## monoclinic H1 I2 K1 Sn1 (P21/m)
DFT-HSE06 results
calculated smallest direct gap: 3.024 eV

## tetragonal silicon(IV) sulfide (I-42d)
r2SCAN+D4 results
formation energy: -0.81 eV/atom
measured: SiS2 (Ibam): formation enthalpy -250.6 kJ/mol (298 K)

## monoclinic Ba1 Hf1 O8 P2 (C2/m)
GW (G0W0 from HSE06) results
calculated band gap: 8.14 eV

## orthorhombic I2 O1 Sr2 (Ibam), -1% isotropic strain within the (100) plane
DFT-HSE06 results
calculated band gap: 4.46 eV

## orthorhombic Al3 Pt1 (Cmcm)
DFT-r2SCAN results
volume: 14.9 Å³/atom

## cubic In1 Nb6 Sn1 (Pm-3), [001] axis strained uniaxially by -2%
PET-MAD-S 1.6 (machine-learned potential) results
volume: 18.7 Å³/atom

## monoclinic Al2 Cu2 Pt1 (Cm)
mBEEF results
formation energy: -0.63 eV/atom

## YPt2Ga3 (P6/mmm)
AM05 results
density of states within about 0.2 eV of the Fermi level: 0.351 states/eV per atom

## MgZn4Te2Se3 (Cm)
DFT-HSE06 results
remark: doubtful: it includes the strain energy of another functional's geometry
formation energy: -0.85 eV/atom

## LiScIrP (F-43m)
DFT-PBEsol results
remark: doubtful: the gap is so narrow that the bands may be inverted
hole mass (harmonic mean over directions): 0.300 m_e

## trigonal Al5 In1 N3 P3 (P3m1)
optB88-vdW results
remark: doubtful: it includes the strain energy of another functional's geometry
formation energy: -0.71 eV/atom

## VRh3 (Pm-3m), +2.4% uniaxial strain along [001]
DFT (LDA) results
remark: without LO-TO splitting
highest zone-center phonon: 238 cm-1